Relaxed structures from a DFT study of the ligand transfer O* + COF2 → O-COF* + F*, which hands F to a top Mg atom (originally bonded to 5 O) on bare MgO(100)

They can include metastable forms and reference structures, such as a clean host or a free molecule. Learned potentials proposed many of the starting structures, and made any amorphous part.

A slab (CF2Mg48O49), relaxed in r2SCAN+rVV10 with the first 32 atoms held:
100
Lattice="11.8655 0 0 0 11.8655 0 0 0 20" pbc="T T F"
O 1.464 1.476 6
O 4.431 1.476 6
O 7.397 1.476 6
O 10.364 1.476 6
Mg 2.948 2.96 6.04
Mg 5.915 2.96 6.04
Mg 8.881 2.96 6.04
Mg 11.847 2.96 6.04
O 1.464 4.442 6
O 4.431 4.442 6
O 7.397 4.442 6
O 10.364 4.442 6
Mg 2.948 5.926 6.04
Mg 5.915 5.926 6.04
Mg 8.881 5.926 6.04
Mg 11.847 5.926 6.04
O 1.464 7.408 6
O 4.431 7.408 6
O 7.397 7.408 6
O 10.364 7.408 6
Mg 2.948 8.892 6.04
Mg 5.915 8.892 6.04
Mg 8.881 8.892 6.04
Mg 11.847 8.892 6.04
O 1.464 10.375 6
O 4.431 10.375 6
O 7.397 10.375 6
O 10.364 10.375 6
Mg 2.948 11.859 6.04
Mg 5.915 11.859 6.04
Mg 8.881 11.859 6.04
Mg 11.847 11.859 6.04
Mg 1.499 4.432 8.005
O 11.848 0.007 8.134
Mg 4.449 1.485 8.109
Mg 7.367 1.491 8.146
Mg 10.352 1.466 8.127
O 2.918 2.982 8.144
O 5.915 2.959 8.105
O 8.892 2.96 8.139
Mg 4.43 4.419 8.148
Mg 7.363 4.419 8.141
Mg 10.355 4.436 8.141
O 5.921 5.937 8.109
O 8.889 5.922 8.13
Mg 1.471 7.407 8.132
Mg 4.441 7.412 8.114
Mg 7.391 7.408 8.115
Mg 10.34 7.426 8.108
O 2.942 8.885 8.117
O 5.919 8.891 8.107
O 8.881 8.895 8.113
O 11.841 8.886 8.119
Mg 1.466 10.379 8.108
Mg 4.439 10.379 8.111
Mg 7.397 10.379 8.108
Mg 10.358 10.383 8.123
O 2.93 11.844 8.101
O 5.935 11.837 8.094
O 8.884 11.862 8.125
Mg 1.498 1.494 8.166
O 0.013 2.993 8.187
O 0.003 5.893 8.16
O 2.906 5.919 8.152
O 4.461 1.336 10.088
O 4.391 4.528 10.135
Mg 8.833 2.952 10.22
Mg 5.919 5.92 10.191
Mg 8.838 5.929 10.211
Mg 11.721 6.043 10.189
O 1.436 7.377 10.23
O 7.396 7.411 10.23
O 10.33 7.438 10.235
O 4.461 7.464 10.222
Mg 2.959 8.917 10.194
Mg 5.921 8.9 10.194
Mg 8.863 8.903 10.198
Mg 11.842 8.917 10.197
O 1.464 10.367 10.231
O 4.433 10.351 10.22
O 7.402 10.369 10.229
O 10.366 10.376 10.24
Mg 2.972 11.826 10.178
Mg 5.92 11.841 10.183
Mg 11.854 11.84 10.215
Mg 8.866 11.855 10.214
O 1.483 1.502 10.295
O 7.396 1.47 10.274
O 10.347 1.458 10.255
Mg 11.765 2.855 10.263
O 7.393 4.444 10.276
O 10.397 4.454 10.265
Mg 3.086 6.059 10.301
Mg 3.223 2.802 10.514
Mg 5.843 2.943 10.518
O 1.365 4.38 10.875
F 4.454 2.892 12.078
C 1.712 4.737 12.074
O 2.516 5.588 12.361
F 1.064 4.06 13.028

A slab (CF2Mg48O49), relaxed in r2SCAN+rVV10 with the first 32 atoms held:
100
Lattice="11.8655 0 0 0 11.8655 0 0 0 20" pbc="T T F"
O 1.464 1.476 6
O 4.431 1.476 6
O 7.397 1.476 6
O 10.364 1.476 6
Mg 2.948 2.96 6.04
Mg 5.915 2.96 6.04
Mg 8.881 2.96 6.04
Mg 11.847 2.96 6.04
O 1.464 4.442 6
O 4.431 4.442 6
O 7.397 4.442 6
O 10.364 4.442 6
Mg 2.948 5.926 6.04
Mg 5.915 5.926 6.04
Mg 8.881 5.926 6.04
Mg 11.847 5.926 6.04
O 1.464 7.408 6
O 4.431 7.408 6
O 7.397 7.408 6
O 10.364 7.408 6
Mg 2.948 8.892 6.04
Mg 5.915 8.892 6.04
Mg 8.881 8.892 6.04
Mg 11.847 8.892 6.04
O 1.464 10.375 6
O 4.431 10.375 6
O 7.397 10.375 6
O 10.364 10.375 6
Mg 2.948 11.859 6.04
Mg 5.915 11.859 6.04
Mg 8.881 11.859 6.04
Mg 11.847 11.859 6.04
Mg 1.485 1.501 8.005
O 2.9 0.002 8.147
Mg 4.436 1.506 8.142
Mg 7.368 1.5 8.141
Mg 10.363 1.486 8.149
O 2.923 2.932 8.141
O 5.917 2.959 8.106
O 8.89 2.957 8.139
Mg 4.447 4.433 8.111
Mg 7.369 4.428 8.145
Mg 10.356 4.449 8.131
O 2.933 5.94 8.101
O 5.934 5.948 8.094
O 8.882 5.924 8.123
O 11.849 5.914 8.134
Mg 1.466 7.4 8.108
Mg 4.438 7.403 8.112
Mg 7.397 7.405 8.108
Mg 10.358 7.398 8.122
O 2.942 8.901 8.117
O 5.917 8.895 8.11
O 8.88 8.89 8.113
O 11.843 8.898 8.12
Mg 1.467 10.369 8.124
Mg 4.444 10.368 8.109
Mg 7.393 10.376 8.116
Mg 10.339 10.357 8.107
O 5.919 11.846 8.109
O 8.889 11.86 8.129
O 0.009 0.018 8.159
O 0.008 2.93 8.194
Mg 1.495 4.417 8.176
O 4.398 1.382 10.136
O 4.465 4.579 10.092
Mg 5.92 -0.001 10.191
Mg 8.834 2.969 10.219
O 10.333 4.476 10.249
Mg 2.971 5.95 10.178
Mg 5.92 5.944 10.183
Mg 8.864 5.931 10.213
Mg 11.854 5.945 10.214
O 1.464 7.414 10.231
O 4.432 7.435 10.222
O 7.4 7.417 10.229
O 10.365 7.409 10.239
Mg 2.957 8.866 10.195
Mg 5.918 8.886 10.195
Mg 8.863 8.88 10.198
Mg 11.841 8.859 10.198
O 4.445 10.335 10.23
O 10.334 10.339 10.235
O 1.449 10.397 10.245
O 7.394 10.374 10.231
Mg 11.729 11.729 10.184
Mg 3.058 11.753 10.219
Mg 8.845 11.857 10.211
O 7.397 1.475 10.275
O 10.409 1.45 10.253
Mg 11.738 3.094 10.345
O 1.496 4.41 10.284
O 7.395 4.449 10.272
Mg 5.859 2.979 10.516
Mg 3.24 3.103 10.524
O 1.542 1.345 10.863
C 1.197 1.653 12.073
F 4.49 3.008 12.08
O 0.404 2.508 12.39
F 1.795 0.904 13

A slab (CF2Mg48O49), relaxed in r2SCAN+rVV10 with the first 32 atoms held:
100
Lattice="11.8655 0 0 0 11.8655 0 0 0 20" pbc="T T F"
O 1.464 1.476 6
O 4.431 1.476 6
O 7.397 1.476 6
O 10.364 1.476 6
Mg 2.948 2.96 6.04
Mg 5.915 2.96 6.04
Mg 8.881 2.96 6.04
Mg 11.847 2.96 6.04
O 1.464 4.442 6
O 4.431 4.442 6
O 7.397 4.442 6
O 10.364 4.442 6
Mg 2.948 5.926 6.04
Mg 5.915 5.926 6.04
Mg 8.881 5.926 6.04
Mg 11.847 5.926 6.04
O 1.464 7.408 6
O 4.431 7.408 6
O 7.397 7.408 6
O 10.364 7.408 6
Mg 2.948 8.892 6.04
Mg 5.915 8.892 6.04
Mg 8.881 8.892 6.04
Mg 11.847 8.892 6.04
O 1.464 10.375 6
O 4.431 10.375 6
O 7.397 10.375 6
O 10.364 10.375 6
Mg 2.948 11.859 6.04
Mg 5.915 11.859 6.04
Mg 8.881 11.859 6.04
Mg 11.847 11.859 6.04
Mg 4.452 1.501 8.005
O 5.866 0.002 8.147
Mg 1.463 1.486 8.149
Mg 7.403 1.505 8.142
Mg 10.335 1.5 8.141
O 5.89 2.932 8.143
O 8.883 2.959 8.105
O 11.857 2.957 8.139
Mg 1.456 4.449 8.13
Mg 7.414 4.434 8.111
Mg 10.335 4.428 8.145
O 2.95 5.914 8.134
O 5.899 5.94 8.101
O 8.9 5.948 8.094
O 11.848 5.924 8.123
Mg 1.458 7.398 8.123
Mg 4.433 7.4 8.108
Mg 7.404 7.403 8.112
Mg 10.364 7.405 8.108
O 2.944 8.898 8.12
O 5.909 8.901 8.117
O 8.883 8.895 8.109
O 11.847 8.89 8.113
Mg 1.44 10.357 8.107
Mg 4.434 10.369 8.124
Mg 7.411 10.368 8.11
Mg 10.359 10.377 8.116
O 8.885 11.846 8.109
O 11.856 11.86 8.13
O 2.975 0.018 8.159
O 2.975 2.93 8.193
Mg 4.461 4.417 8.176
O 7.363 1.381 10.136
O 7.432 4.579 10.092
Mg 8.886 -0.001 10.191
Mg 11.801 2.969 10.219
O 1.433 4.476 10.249
Mg 2.955 5.945 10.214
Mg 5.937 5.95 10.178
Mg 8.886 5.944 10.183
Mg 11.83 5.931 10.213
O 1.466 7.41 10.239
O 4.431 7.413 10.231
O 7.399 7.435 10.221
O 10.366 7.417 10.229
Mg 2.942 8.859 10.198
Mg 5.923 8.866 10.195
Mg 8.884 8.886 10.195
Mg 11.83 8.88 10.198
O 1.435 10.34 10.235
O 7.412 10.335 10.23
O 4.416 10.396 10.245
O 10.361 10.374 10.231
Mg 2.83 11.728 10.184
Mg 6.024 11.753 10.219
Mg 11.812 11.857 10.211
O 1.509 1.45 10.253
O 10.364 1.475 10.275
Mg 2.839 3.094 10.345
O 4.463 4.41 10.283
O 10.362 4.45 10.273
Mg 8.826 2.979 10.52
Mg 6.207 3.103 10.52
O 4.508 1.345 10.863
C 4.163 1.653 12.073
F 7.463 3.009 12.079
O 3.369 2.506 12.39
F 4.762 0.906 13.001
